CaZnP (C2/m); r²SCAN; CBM effective mass: 1.20 m0
FrPt2Se3 (R-3m); r2SCAN+rVV10; CBM effective mass: 0.43 m0
Br6InNaTl2 (R-3, No. 148); r2SCAN+rVV10; CBM effective mass: 0.87 m0
AtK2O6Rb3 (C2/m, No. 12); r²SCAN; CBM effective mass: 0.76 m0
Ag2C2O6Tl (P-1, No. 2); r²SCAN; CBM effective mass: 3.20 m0
LaSe6Tl3Y2 (C2/m, No. 12); r2SCAN+rVV10; CBM effective mass: 0.97 m0
Br3CdClCs2 (Immm, No. 71); r2SCAN+rVV10; CBM effective mass: 0.48 m0
HfZrNi2Sn2 (Pm); r²SCAN; CBM effective mass: 0.59 m0
vanadium(III) iodide (VI3) (C2/c, No. 15); r2SCAN+U+rVV10; CBM effective mass: 26.00 m0
CsK2AsS4 (I-42m); r2SCAN+rVV10; CBM effective mass: 0.96 m0
LiGaGe-type lithium zinc antimonide; r²SCAN; CBM effective mass: 0.29 m0
FeMo2O8Tl (Pnma, No. 62); r2SCAN+U; CBM effective mass: 21.00 m0
CrO8STi (P1, No. 1); r²SCAN; CBM effective mass: 3.30 m0
Na5AgS3 (C2/c); r²SCAN; CBM effective mass: 0.28 m0
Li3PaS8Y3 (R-3m, No. 166); r²SCAN; CBM effective mass: 0.74 m0
In5GaS7 (P21/m); r²SCAN; CBM effective mass: 0.39 m0
CsCuH6Ni (P312, No. 149); r²SCAN; CBM effective mass: 0.53 m0
CaCl6InTl (P-31c, No. 163); r2SCAN+rVV10; CBM effective mass: 1.30 m0
C16H10BrNO4 (P-1, No. 2); r2SCAN+rVV10; CBM effective mass: 16.00 m0
AgCu2F6 (P2_1/c, No. 14); r²SCAN; CBM effective mass: 11.00 m0
MgO6SnY2 (R3, No. 146); r²SCAN; CBM effective mass: 0.49 m0
Ba2H6MnO16P4 (P2_1/c, No. 14); r2SCAN+U; CBM effective mass: 0.48 m0
Cl8Co2KRb (P-1, No. 2); r2SCAN+U+rVV10; CBM effective mass: 36.00 m0
K2Bi2SnS6 (C2/m); r2SCAN+rVV10; CBM effective mass: 0.82 m0
Ac3CuGa2O9 (P-3m1); r²SCAN; CBM effective mass: 0.91 m0
Cs2Mg3GeAs4 (C222); r2SCAN+rVV10; CBM effective mass: 0.46 m0
Ho2ScSe6Tl3 (C2/m, No. 12); r2SCAN+rVV10; CBM effective mass: 0.98 m0
BaCl5LiRb2 (Cmc2_1, No. 36); r2SCAN+rVV10; CBM effective mass: 0.50 m0
GePd2SnTi2 (Pm, No. 6); r²SCAN; CBM effective mass: 1.10 m0
CsNa2Pb2Br7 (I4/mmm); r2SCAN+rVV10; CBM effective mass: 0.33 m0
Nb3O24P6Zr (R3, No. 146); r²SCAN; CBM effective mass: 4.60 m0
C13H17N7O (P-1, No. 2); r2SCAN+rVV10; CBM effective mass: 8.00 m0